Computed values

Task: estimate the r2SCAN+rVV10 result for the band of the bend of OH bonded to Hf and two La (the higher in wavenumber of 2 such; one mode per cell) at the reacting site after the step O-H* + O-HfCl3* → (O)2HfCl2* + HCl (earlier: HfCl4 binds at O-H and loses Cl as HCl) on hydroxylated (0001) surface of hexagonal La$_{2}$O$_{3}$ with 10.0 OH groups per square nanometer (1.2 nm² cell) (remark: one of several forms of this termination; the product may have lower forms).
Answer: share of the named motion in the band 80 %

Task: estimate the RPBE on rescaled r2SCAN geometries result for a suspended (100)-oriented film, 3.15 nm in thickness, of OsAl in Pm-3m (21 atomic layers, both faces Al-terminated, 300 K, current along [010]) (remark: not checked against measurements).
Answer: ballistic conductance per width 45.2 G₀/nm, ballistic conductance per cross-sectional area 1.10 ×10¹⁵ S/m², ratio to the bulk's ballistic conductance per area 0.892 and ratio to the bulk's conductivity (at the same constant relaxation time) 0.814

Q: What does rev-vdW-DF2 give for the conversion of adsorbed CH$_{3}$CH$_{2}$OH to adsorbed CH$_{3}$CH$_{2}$O plus adsorbed hydrogen on Ru(0001) covered beforehand by 1.3 COD per nm² (1.59 nm² cell, cod: 1,5-cyclooctadiene) (remark: this method missed its lab check on clean surfaces' barriers)?
A: The activation barrier from the adsorbed reactant is 0.55 eV and the reverse activation barrier from the separately adsorbed products is 1.27 eV.

Task: estimate the harmonic transition-state theory on optB88-vdW//rev-vdW-DF2 result for the reaction Al(CH3CH(CH2)CH3)3Cl* → Al(CH3CH(CH2)CH3)2Cl* + CH3CH(CH2)CH3* on Al-terminated NiAl(100) (remark: the same calculation in rev-vdW-DF2 missed its lab check on barriers).
Answer: log10 of the forward rate constant in s⁻¹ (200 °C) 9.6, log10 of the forward rate constant in s⁻¹ (300 °C) 10.2, log10 of the forward rate constant in s⁻¹ (400 °C) 10.7 and log10 of the backward rate constant in s⁻¹ (300 °C, per site at unit coverages) 0.0

Q: What does r2SCAN give for $\mathrm{K_{i}}$ in BN in F-43m (in the lowest form on its migration path) (remark: a rival form or path lies close; not checked against measurements)?
A: The relaxation volume (charge +1, Fermi level at the valence band top) is 19.5 Å³ and the relaxation volume (charge +1, Fermi level at the conduction band bottom) is 20.0 Å³.

Task: estimate the HISS result for interstitial C in diamond cubic Si in Fd-3m (net spin 0 μB at charge 0 and 1 μB at charge -1) (remark: such values missed their lab check).
Answer: vertical emission energy if radiative (electron capture at charge 0) 0.09 eV, vertical photoionization energy (electron release from charge -1) 0.34 eV, vertical emission energy if radiative (hole capture at charge -1) 1.08 eV and vertical photoionization energy (hole release from charge 0) 1.33 eV

Task: estimate the HSE06 result for V_O defect in amorphous In-Si oxide, In/Si = 5/1 (mean over 10 sites with 2 In + 1 Si around the O site) (remark: a learned potential made the glass; not checked against measurements; the RPA puts such levels lower in energy; leaves out sites that trap nothing; some of its traps are shallow in r2SCAN, and may ionise in a larger cell).
Answer: transition level below conduction band (+2/0, with both charges kept at one site) -0.73 eV

Task: estimate the RPBE on rescaled r2SCAN geometries result for one additional F atom incorporated in an amorphous Cu$_{50}$Ta$_{50}$ matrix (in one cell, at the highest saddle of the easiest endless path, with nearby atoms Cu 2.04, Ta 2.07, Ta 2.17, Cu 2.25 Å away, without zero-point energy) (remark: not checked against measurements; for H in metallic glasses such barriers are mostly above the measured ones; a learned potential made the glass).
Answer: activation energy of permeation (per atom, from F2 gas) -0.51 eV and activation energy of diffusion 1.66 eV